First-principles data

Compound & Space group & System & Method & Result & measured \\
\hline
2H-PbI2 & - & under biaxial strain of -1.5% in the (0001) plane & rev-vdW-DF2 & a-axis length 4.503 angstrom; c-axis lattice parameter 7.128 angstrom; density 6.116 g/cc; ⟨dNN⟩ 3.241 angstrom; minimum first-shell coordination distance d_min of I 3.241 angstrom; largest I–ligand distance in the first coordination shell 3.241 angstrom & unstrained PbI2 (2H, P-3m1): density 6.16 g/cm³; unstrained PbI2 (P-3m1): a = 4.54 Å \\
C1 Ge3 & C2/m & under biaxial strain of +2% in the (010) plane & DFT-r2SCAN & a-axis length 7.466 angstrom; b-axis lattice constant 7.291 angstrom; c-axis lattice parameter 6.261 angstrom; density 5.493 g/cc; ⟨dNN⟩ 1.958 angstrom; minimum first-shell coordination distance d_min of Ge 2.049 angstrom & - \\
CrTiCN & Cm & -1.5% biaxial strain in the (001) plane & DFT-PBEsol & a-axis length 4.986 angstrom; b-axis lattice constant 2.947 angstrom; c-axis lattice parameter 5.074 angstrom; density 5.949 g/cc; ⟨dNN⟩ 2.035 angstrom; minimum first-shell coordination distance d_min of N 2.066 angstrom & - \\
AgLaNb2O7 (silver lanthanum niobium oxide) & I-4m2 & at a pressure of 2.5 GPa & DFT-PBEsol & a-axis length 3.863 angstrom; c-axis lattice parameter 20.80 angstrom; density 5.827 g/cc; ⟨dNN⟩ 2.018 angstrom; minimum first-shell coordination distance d_min of O 1.789 angstrom; largest O–ligand distance in the first coordination shell 2.225 angstrom & - \\
Ge1 N8 Si5 & R-3m & under biaxial strain of -1% in the (0001) plane & DFT-PBEsol & a-axis length 5.473 angstrom; c-axis lattice parameter 13.64 angstrom; density 4.577 g/cc; ⟨dNN⟩ 1.806 angstrom; minimum first-shell coordination distance d_min of N 1.764 angstrom; largest N–ligand distance in the first coordination shell 1.943 angstrom & - \\
Ge2 Hf1 O8 Ti1 & Pmm2 & - & PBE+D3(BJ) & a-axis length 3.069 angstrom; b-axis lattice constant 3.681 angstrom; c-axis lattice parameter 11.88 angstrom; density 6.183 g/cc; ⟨dNN⟩ 1.888 angstrom; minimum first-shell coordination distance d_min of O 1.809 angstrom & - \\
As2 Ga3 In1 N2 & Pm & at a pressure of 12 GPa & DFT-PBE & a-axis length 5.979 angstrom; b-axis lattice constant 3.555 angstrom; c-axis lattice parameter 6.213 angstrom; density 6.311 g/cc; ⟨dNN⟩ 2.065 angstrom; minimum first-shell coordination distance d_min of As 2.315 angstrom & - \\
MgSiP2O8 & Amm2 & - & DFT-r2SCAN & a-axis length 5.687 angstrom; b-axis lattice constant 6.159 angstrom; c-axis lattice parameter 6.928 angstrom; density 3.317 g/cc; ⟨dNN⟩ 1.581 angstrom & - \\
K2Bi2Ni2O7 (potassium bismuth nickel oxide) & P-3m1 & - & PBE+U & a-axis length 5.908 angstrom; c-axis lattice parameter 8.311 angstrom & - \\
Sb2 Sn3 Te6 & C2/m & under biaxial strain of +1.5% in the (010) plane & DFT-PBEsol & a-axis length 13.92 angstrom; b-axis lattice constant 6.157 angstrom; c-axis lattice parameter 8.757 angstrom; density 6.338 g/cc; ⟨dNN⟩ 3.055 angstrom; minimum first-shell coordination distance d_min of Te 3.028 angstrom & - \\
Ge4 Nd2 Ni3 Si1 & Ibam & - & DFT-PBE & a-axis length 9.814 angstrom; b-axis lattice constant 11.75 angstrom; c-axis lattice parameter 5.920 angstrom & - \\
Mg2Pb intermetallic & Fm-3m & at a pressure of 4 GPa & DFT-r2SCAN & a-axis length 6.644 angstrom; density 5.794 g/cc; ⟨dNN⟩ 2.877 angstrom; minimum first-shell coordination distance d_min of Mg 2.877 angstrom; largest Mg–ligand distance in the first coordination shell 2.877 angstrom; volumetric strain -7.667 % & Mg2Pb (antifluorite, Fm-3m) at ambient pressure: a = 6.799 Å, density 5.1 g/cm³ \\